Computed values

[vdW-DF3-opt2] O6P2Zr [R-3]: formation energy = -2.7 eV/atom
[r²SCAN] BeFe2 [I4/mmm]: formation energy = 0.0 eV/atom
[r2SCAN+rVV10] Te6Th2Tl [Immm]: formation energy = -1.1 eV/atom
[r²SCAN] Cu2Mg3Sn3 [Amm2]: formation energy = -0.1 eV/atom
[r²SCAN] GeNi2Ra [P63/mmc]: formation energy = -0.3 eV/atom
[r2SCAN+rVV10] Br4Li2Sb [I4/mmm]: formation energy = -1.1 eV/atom
[r²SCAN] Na7Pd3As2 [P-3m1]: formation energy = -0.4 eV/atom
[r²SCAN] YRu2Ga2B [P4/mmm]: formation energy = -0.7 eV/atom
[rev-vdW-DF2] BCsNa2P2 [I4/mmm]: formation energy = -0.4 eV/atom
[r²SCAN] lithium scandate [I41/amd]: formation energy = -3.2 eV/atom
[r2SCAN+rVV10] Zn(NH3)CN2 [P21/c]: formation energy = -0.3 eV/atom
[r²SCAN] AlOs2Si [P4/mmm]: formation energy = -0.5 eV/atom
[r²SCAN] B4Mn2W [Immm]: formation energy = -0.4 eV/atom
[r²SCAN] GaN4TaZn2 [I-42m]: formation energy = -0.7 eV/atom
[GGA-PBEsol] BBe3Cr2 [P63/mmc]: formation energy = -0.3 eV/atom
[r²SCAN] Li2MoN4Th [I-42m]: formation energy = -1.1 eV/atom